First-principles data

MgGeO2 (space group C2/m) was studied in HSE06@PBE, where its calculated smallest direct gap equals 3.929 eV. TaNbS4 (space group P-6m2) (+0.8% biaxial strain in the (0001) plane) was studied in TPSS, where its density of states within about 0.2 eV of the Fermi level equals 0.856 states/eV per atom. Mg2O5Zn3 (space group Imm2, no. 44) was studied in HSE06@PBE, where its calculated band gap equals 3.22 eV. As measured, Zn0.6Mg0.4O (alloy, wurtzite, P63mc) has an optical gap of 4.35 eV (film, 298 K, approximate, excitonic absorption edge, barrier layers, optical transmittance). Within LDA, AlB5N6 (space group Cm, no. 8) (+2.4% biaxial strain in the (001) plane) (remark: doubtful) is found to have a hole mass (harmonic mean over directions) of 1.166 m_e. Ge5Se6Sn (space group Pm, no. 6) (+0.5% biaxial strain in the (001) plane) was studied in PBEsol, where its lattice constant a equals 4.050 Å, its lattice constant b equals 11.99 Å, its lattice constant c equals 5.686 Å, its density equals 5.750 g/cm³, its mean distance to the nearest neighbour equals 2.668 Å and its shortest distance from Se to its first shell of neighbours equals 2.636 Å. Al2O6PbZr (space group I-42m, no. 121) was studied in PBE (remark: doubtful: it includes the strain energy of another functional's geometry), where its formation energy equals -2.49 eV per atom. corundum-type In2O3 (space group R-3c, no. 167) was studied in PBE, where its density equals 6.945 g/cm³, its mean distance to the nearest neighbour equals 2.158 Å, its lattice constant a equals 5.581 Å, its lattice constant c equals 14.77 Å and its mean distance from the In site to its 6 nearest neighbours equals 2.224 Å. In experiments on it, the density is 7.31 g/cm³ (rhombohedral) and a = 5.487, c = 14.51 Å (α, corundum). Within LDA, MoSe2Te2V (space group P3m1, no. 156) (+0.5% biaxial strain in the (0001) plane) is found to have a density of states within about 0.2 eV of the Fermi level of 0.337 states/eV per atom, a spin polarisation near the Fermi level of -35.98 %, a largest spin moment on one atom of 0.850 μB, an energy relative to the unstrained cell of 0.599 meV/atom and a mean in-plane stress, positive in tension of 0.852 GPa.